- D022 VAl3 in I4/mmm: WC R(589 nm) 55.09 %, n at 589 nm 5.196, extinction coefficient κ (λ = 589 nm) 2.809, n at 193 nm 0.855, extinction coefficient κ (λ = 193 nm) 3.138